DFT results

compound & space group & method & result \\
\hline
ericlaxmanite (Cu$_{4}$O$_{9}$As$_{2}$) & - & r2SCAN+U & mean atoms-in-molecules (AIM) charge on Cu 1.28 e; mean atoms-in-molecules (AIM) charge on As 2.82 e; mean atoms-in-molecules (AIM) charge on O -1.20 e \\
Zn6Ga8Sn & R-3 & r²SCAN & mean atoms-in-molecules (AIM) charge on Zn 0.05 e; mean atoms-in-molecules (AIM) charge on Ga -0.06 e; mean atoms-in-molecules (AIM) charge on Sn 0.18 e \\
NiLaF$_{7}$ & No. 14 & r2SCAN+U & mean atoms-in-molecules (AIM) charge on La 2.44 e; mean atoms-in-molecules (AIM) charge on Ni 1.93 e; mean atoms-in-molecules (AIM) charge on F -0.62 e \\
ReNbSi & No. 189 & r²SCAN & mean atoms-in-molecules (AIM) charge on Nb 1.21 e; mean atoms-in-molecules (AIM) charge on Re -0.79 e; mean atoms-in-molecules (AIM) charge on Si -0.42 e \\
C$_{14}$H$_{14}$CuN$_{8}$O$_{12}$ & No. 2 & r2SCAN+rVV10 & mean atoms-in-molecules (AIM) charge on Cu 1.27 e; mean atoms-in-molecules (AIM) charge on C 0.33 e; mean atoms-in-molecules (AIM) charge on O -0.66 e; mean atoms-in-molecules (AIM) charge on N -0.36 e; mean atoms-in-molecules (AIM) charge on H 0.35 e \\
C$_{6}$H$_{4}$Br$_{2}$ & No. 14 & r2SCAN+rVV10 & mean atoms-in-molecules (AIM) charge on C -0.03 e; mean atoms-in-molecules (AIM) charge on H 0.09 e; mean atoms-in-molecules (AIM) charge on Br -0.09 e \\
C$_{2}$H$_{4}$N$_{8}$O$_{2}$Rb$_{2}$ & No. 14 & r2SCAN+rVV10 & mean atoms-in-molecules (AIM) charge on Rb 0.89 e; mean atoms-in-molecules (AIM) charge on C 1.04 e; mean atoms-in-molecules (AIM) charge on O -1.29 e; mean atoms-in-molecules (AIM) charge on N -0.47 e; mean atoms-in-molecules (AIM) charge on H 0.61 e \\
Sc$_{2}$CeCs$_{3}$S$_{6}$ & No. 12 & r2SCAN+rVV10 & mean atoms-in-molecules (AIM) charge on Cs 0.78 e; mean atoms-in-molecules (AIM) charge on Ce 1.88 e; mean atoms-in-molecules (AIM) charge on Sc 1.90 e; mean atoms-in-molecules (AIM) charge on S -1.34 e \\
LiCaBi & Pnma & r2SCAN+rVV10 & mean atoms-in-molecules (AIM) charge on Li 0.85 e; mean atoms-in-molecules (AIM) charge on Ca 1.38 e; mean atoms-in-molecules (AIM) charge on Bi -2.24 e \\
GdTeO$_{3}$F & No. 11 & r²SCAN & mean atoms-in-molecules (AIM) charge on Gd 2.30 e; mean atoms-in-molecules (AIM) charge on Te 2.34 e; mean atoms-in-molecules (AIM) charge on O -1.27 e; mean atoms-in-molecules (AIM) charge on F -0.81 e \\
SnAgAu$_{2}$ & No. 59 & r²SCAN & mean atoms-in-molecules (AIM) charge on Au -0.44 e; mean atoms-in-molecules (AIM) charge on Ag 0.17 e; mean atoms-in-molecules (AIM) charge on Sn 0.70 e \\
PtCoP & No. 129 & r²SCAN & mean atoms-in-molecules (AIM) charge on Co 0.20 e; mean atoms-in-molecules (AIM) charge on Pt -0.14 e; mean atoms-in-molecules (AIM) charge on P -0.06 e \\